| Formula | Case | Theory | Remark | Result |
|---|---|---|---|---|
| AlCl3 on β-Si3N4(0001) with surface coverages of 6.0 OH/nm² and 6.0 NH/nm² | molecular adsorption, coverage 0.67 nm⁻² | ωB97M-V//r²SCAN+rVV10 | not checked against measurements; counts from the monomer, though the vapour can be largely dimers; the surface is metastable, as it has a lower form; a bond of the surface opens | E_ads (negative for stable adsorption) -2.25 eV |
| O-vacancy defect near the interface of an amorphous SiO2 film on amorphous InGaZnO4 (model #2) | at a depth of 1.8 Å in amorphous SiO2 from interface 2, with 1 In and 1 Si nearest neighbors | HISS | one site in one model; one charge is only metastable; not converged with the cell's size; the same calculation in HSE06 missed its lab check | thermodynamic transition level ε(+2/+1) relative to the valence band maximum of amorphous InGaZnO4 3.95 eV |
| amorphous phase of In-Ga-Zn-O with 5:1:6 cation stoichiometry | O atom (bonded to 2 In and 1 Zn at 1.89 to 2.11 Å), no defects, quench #1 | r²SCAN with semicore states | such values missed their lab check; a learned potential made the glass | ¹⁷O quadrupolar coupling constant C_Q 4.45 MHz |
| an adlayer of atomic H on Si-terminated NiSi2(111) | 1.15 nm² cell | rev-vdW-DF2 | - | WF at 0.9 per nm² 4.75 eV; Bader net charge per adsorbed species (mean) at 0.9/nm² -0.61 e; WF at 2.6 per nm² 4.77 eV; Bader net charge per adsorbed species (mean) at 2.6/nm² -0.60 e; WF at 5.2 per nm² 4.86 eV; Bader net charge per adsorbed species (mean) at 5.2/nm² -0.60 e |
| amorphous InGaZnO4 | Ga atom (bonded to 4 O; 2.88 Å from the defect) at interstitial H (charge -1; as H on metal; nearest metals In at 1.8 Å, Zn at 2.0 Å, Ga at 2.9 Å, Ga at 3.0 Å and Ga at 3.2 Å) | r2SCAN meta-GGA | such values missed their lab check; a learned potential made the glass; usually not the lowest form at this charge; includes a lasting rearrangement of the glass | ⁷¹Ga quadrupolar coupling constant C_Q 13.4 MHz; ηQ 0.74 |
| oxygen vacancy (V_O) in the vicinity of the SiO2/Si(001) interface | 0.0 Å into the Si from interface 1, total charge 0, reaction: Si-Si + H2 → Si-H + H-Si | r²SCAN+rVV10 | one path at one site in one model; the reactants have a lower arrangement; not checked against measurements | energy barrier from the initial state to the transition state 1.40 eV |
| gas-phase protolysis Ru(EtCp)(dmpd) + CH3OH → Ru(CH3O)(EtCp) + Hdmpd | Hdmpd: 2,4-dimethyl-1,3-pentadiene, dmpd: 2,4-dimethylpentadienyl | transition-state theory with Eckart tunneling on PBE0-D3(BJ)//ωB97X-D3(BJ) | the same calculation in ωB97M-V missed its lab check on rates | log₁₀[k∞(100 °C)/(cm³ molec⁻¹ s⁻¹)] -30.8; log₁₀[k∞(200 °C)/(cm³ molec⁻¹ s⁻¹)] -25.6; log₁₀[k∞(300 °C)/(cm³ molec⁻¹ s⁻¹)] -22.5; log₁₀[k∞(400 °C)/(cm³ molec⁻¹ s⁻¹)] -20.9 |
| zb-GaN:In with In on 4.17% of cation sites | unstressed, disorder represented by a single Ga46In2N48 quasirandom cell | r2SCAN meta-GGA | not checked against measurements | ΔE vs. wurtzite (B4) 14.3 meV per formula unit |